Calculated properties

When Ba₂PbSrO₄ in P4/mmm, No. 123 is calculated with r²SCAN+rVV10 (remark: doubtful: the cell and its end members may not have kept one structure), the E_mix (ref. Ba₃SrO₄ and Pb₃SrO₄, both Pm3̄m) is -8.106 meV per atom.